DFT results

Task: estimate the DFT-PBEsol result for tetragonal ScPtAg2 (P4/mmm).
Answer: frequency of the lowest Γ-point optical mode (negative values denote imaginary frequencies) 88.07 cm^-1

Q: What does DFT-PBEsol give for tetragonal Na2MnSiSe4 (P-4) (remark: doubtful: it relaxed to a cell whose proportions differ from the given one's by over 8%)?
A: The volume is 25 Å³ per atom.